At the PET-OMat-S (machine-learned potential) level, CrWF6 (R-3) shows a lowest optical phonon at the zone centre (negative if imaginary) of -358.9 cm⁻¹.
At the PET-OMat-S (machine-learned potential) level, Hf2TiW3C2 (P3m1, trigonal) shows a lowest optical phonon at the zone centre (negative if imaginary) of 21.13 cm⁻¹.
According to r2SCAN+D3(BJ), C2H7N3O2 (P-1, triclinic) (at 2 GPa) has a lowest optical phonon at the zone centre (negative if imaginary) of 85.62 cm⁻¹.
At the MACE-MPA-0 (machine-learned potential) level, AgZn2AlTe4 (I-42m) shows a lowest optical phonon at the zone centre (negative if imaginary) of 38.26 cm⁻¹.
According to DFT (PBEsol), Ca2AlNbO6 (Fm-3m, cubic) has a lowest optical phonon at the zone centre (negative if imaginary) of -194.1 cm⁻¹, a mean electronic relative permittivity of 4.672, a long-wavelength refractive index (mean over directions) of 2.161 and a birefringence (extraordinary less ordinary index) of 0.000.
At the DFT (PBEsol) level, hcp cadmium metal (remark: doubtful: it relaxed to a cell whose proportions differ from the given one's by over 8%) shows a lowest optical phonon at the zone centre (negative if imaginary) of 41.55 cm⁻¹.
At the PET-OMat-S (machine-learned potential) level, Ru5CoNi2 (I4/mmm) shows a lowest optical phonon at the zone centre (negative if imaginary) of 72.88 cm⁻¹.
According to DFT (PBEsol), Mg2AgAlTe4 (I-42m) has a lowest optical phonon at the zone centre (negative if imaginary) of 36.60 cm⁻¹, a mean electronic relative permittivity of 7.019 and a long-wavelength refractive index (mean over directions) of 2.649.
According to MACE-MPA-0 (machine-learned potential), Cu3InO6 (Cmmm) has a lowest optical phonon at the zone centre (negative if imaginary) of 90.01 cm⁻¹.
According to MACE-MPA-0 (machine-learned potential), Sn7Si2C3 (Cm, monoclinic) has a lowest optical phonon at the zone centre (negative if imaginary) of 41.08 cm⁻¹.
According to MACE-MPA-0 (machine-learned potential), CrAg5 (Cmmm, orthorhombic) has a lowest optical phonon at the zone centre (negative if imaginary) of 88.76 cm⁻¹.
At the SevenNet-l3i5 (machine-learned potential) level, SrAl2As2 (R-3m, rhombohedral) shows a lowest optical phonon at the zone centre (negative if imaginary) of 68.46 cm⁻¹.
According to DFT (PBEsol), In2CuAu3Sn3 (P3m1, trigonal) has a lowest optical phonon at the zone centre (negative if imaginary) of 11.23 cm⁻¹.
According to DFT (PBEsol), P13C2 (R-3m) has a lowest optical phonon at the zone centre (negative if imaginary) of -151.8 cm⁻¹.
According to DFT (LDA), Ni2GeSe4 (Fd-3m, cubic) has a lowest optical phonon at the zone centre (negative if imaginary) of 73.96 cm⁻¹.
At the SevenNet-0 (machine-learned potential) level, Sn3Si2 (Imma, orthorhombic) shows a lowest optical phonon at the zone centre (negative if imaginary) of 31.42 cm⁻¹.
According to PET-OMAD-S+D3(BJ) (machine-learned potential), Al4GaN5 (I-4m2) has a lowest optical phonon at the zone centre (negative if imaginary) of 156.2 cm⁻¹.
At the DFT (LDA) level, In2BiAs (P-4m2, tetragonal) shows a lowest optical phonon at the zone centre (negative if imaginary) of 31.79 cm⁻¹.
At the GFN1-xTB (tight binding) level, In6NP4As (P3m1, trigonal) shows a lowest optical phonon at the zone centre (negative if imaginary) of 22.43 cm⁻¹.
At the SevenNet-l3i5 (machine-learned potential) level, Cu2ZnZrSe3Te (Cm, monoclinic) shows a lowest optical phonon at the zone centre (negative if imaginary) of 57.78 cm⁻¹.
At the SevenNet-l3i5+D3(BJ) (machine-learned potential) level, Tl2Al2Se3Te (Pm, monoclinic) shows a lowest optical phonon at the zone centre (negative if imaginary) of 28.48 cm⁻¹.
At the MACE-MPA-0 (machine-learned potential) level, Fe6Co (R-3m, rhombohedral) shows a lowest optical phonon at the zone centre (negative if imaginary) of 176.3 cm⁻¹.
At the PET-OMAD-S (machine-learned potential) level, HgMgS2 (R3m, rhombohedral) shows a lowest optical phonon at the zone centre (negative if imaginary) of 42.77 cm⁻¹.
According to DFT (PBEsol), SrAu3Ga2 (P6/mmm) has a lowest optical phonon at the zone centre (negative if imaginary) of 33.06 cm⁻¹.
According to DFT (PBEsol), Sr2Sc2O5 (P4/mmm, tetragonal) has a lowest optical phonon at the zone centre (negative if imaginary) of -44.56 cm⁻¹, a mean electronic relative permittivity of 4.338, a long-wavelength refractive index (mean over directions) of 2.083 and a birefringence (extraordinary less ordinary index) of -0.054.
At the DFT (PBEsol) level, Mg2Sc2Li (I4/mmm, tetragonal) shows a lowest optical phonon at the zone centre (negative if imaginary) of 124.2 cm⁻¹.
At the DFT (PBEsol) level, Lu2SnSe (R-3m, rhombohedral) shows a lowest optical phonon at the zone centre (negative if imaginary) of 84.81 cm⁻¹.
At the DFT (PBEsol) level, SnMn2SeS2 (C2/m) (remark: not the ground state) shows a lowest optical phonon at the zone centre (negative if imaginary) of 75.45 cm⁻¹.
According to PET-MAD-S 1.6 (machine-learned potential), Au2CdGeS4 (Pmn21, orthorhombic) has a lowest optical phonon at the zone centre (negative if imaginary) of 27.95 cm⁻¹.
According to SevenNet-0 (machine-learned potential), Ni5GaAs (P4/mmm, tetragonal) has a lowest optical phonon at the zone centre (negative if imaginary) of 116.2 cm⁻¹.
At the DFT (PBEsol) level, K2Au (P6/mmm, hexagonal) shows a lowest optical phonon at the zone centre (negative if imaginary) of -53.14 cm⁻¹.
According to MACE-MPA-0 (machine-learned potential), Pd6Ag2B (Fm-3m, cubic) has a lowest optical phonon at the zone centre (negative if imaginary) of 80.58 cm⁻¹.